chalcopyrite CdSiAs2 / r²SCAN / hydrogenic donor binding energy: 5.5 meV / effective Bohr radius of a hydrogenic donor: 94.1 Å / ε_static (point-charge screening): 13.9